{"formula": "SnLa4Se3", "sg": "I4/mmm, #139", "xc": "HSE06", "frequency of the lowest Γ-point optical mode (negative values denote imaginary frequencies) [cm^-1]": 67.87}